First-principles data

gaseous CoCl(tmeda), name: chloro(tetramethylethylenediamine)cobalt
functional: ωB97X-D3(BJ)
stockholder (Hirshfeld) charge on Co: -0.02 e
stockholder (Hirshfeld) charge on Cl: -0.41 e
Hirshfeld charge on the tetramethylethylenediamine ligand: 0.43 e
Hirshfeld spin population ρ$_{spin}$(Co): 1.91
Hirshfeld spin population ρ$_{spin}$(Cl): 0.05
Hirshfeld spin population on the tetramethylethylenediamine ligand: 0.04

gaseous CoCl(tmeda)⁺, quartet, cation of: chloro(tetramethylethylenediamine)cobalt
functional: ωB97X-D3(BJ)
stockholder (Hirshfeld) charge on Co: 0.40 e
stockholder (Hirshfeld) charge on Cl: -0.22 e
Hirshfeld charge on the tetramethylethylenediamine ligand: 0.82 e
Hirshfeld spin population ρ$_{spin}$(Co): 2.66
Hirshfeld spin population ρ$_{spin}$(Cl): 0.17
Hirshfeld spin population on the tetramethylethylenediamine ligand: 0.17